Simulation summary

Within SevenNet-0 (machine-learned potential), the (100) surface of ScPtIn2 in I4/mmm (11.2 Å film) is found to have a surface energy of 0.77 J/m2.

SiTe in R-3m was studied in r²SCAN, where its density of states within about 0.2 eV of the Fermi level equals 0.098 states/eV per atom.

CdInGaO4 in Cm was studied in B1WC, where its theoretical widest gap near the Fermi level equals 1.780 eV and its theoretical gap between filled and empty levels equals 1.780 eV.

PuIn in P4/mmm was studied in PET-OMat-S (machine-learned potential), where its volume equals 25.4 Å³/atom.

Within PBEsol, MgTaPd6 in P4/mmm is found to have a density of states within about 0.4 eV of the Fermi level of 0.540 states/eV per atom.

Within PBEsol, the Li(Ge) defect in alpha-quartz GeO2 (sublattice concentration 1/9) is found to have a theoretical widest gap near the Fermi level of 2.028 eV and a theoretical gap between filled and empty levels of 0.114 eV. Experiment gives undoped GeO2 (hexagonal, quartz type, P3121) a band gap of 6.6 eV.

Na2CdSTe in P3m1 was studied in PET-OMat-S (machine-learned potential), where its volume equals 27.2 Å³/atom.

Hf4CrN3 in P6_3/mmc was studied in AM05, where its density of states within about 0.4 eV of the Fermi level equals 0.494 states/eV per atom, its spin polarisation near the Fermi level equals 5.76 % and its largest spin moment on one atom equals 2.371 μB.

Within r²SCAN+rVV10, NiSiP2(11-20) in P3m1 (6.9 Å thin film) is found to have a work function of 5.38 eV.

The Hf(Ta) defect in ordered Ta0.25Nb0.75P in P1 (sublattice concentration 1/4) was studied in rev-vdW-DF2, where its theoretical gap between filled and empty levels equals 0.000 eV.

Within LDA, Rb2IrClBr5 in I4mm is found to have a density of states within about 0.4 eV of the Fermi level of 0.824 states/eV per atom.

YFeGe2(11-20) in R-3m (4.0 Å thin film) was studied in r²SCAN (remark: not the ground state), where its work function equals 4.28 eV.

Within optB88-vdW, ordered Ga0.5Al0.5Sb(110) in Pca2_1 (10.6 Å thin film) is found to have an ionization energy of 4.39 eV.

Within PBEsol, the V(Y)× defect (next to 7 Au, 1 Sn and 6 Y) in Y6Au5Sn in Cmmm (36-atom host supercell, chemical potentials taken from the elemental phases) is found to have a defect formation energy of 1.57 eV.

Within PBEsol, Fr4Na3LiTe4 in I-42m is found to have a hole mass (harmonic mean over directions) of 0.790 m_e and an energy of mixing from FrNaTe and FrLiTe in the P4/nmm structure of 7.963 meV/atom.

The Ga(As)× defect (site 1 of 3) in Ga7AlN5As3 in Cm (32-atom host supercell, chemical potentials taken from the elemental phases) was studied in r²SCAN, where its defect formation energy equals 1.29 eV.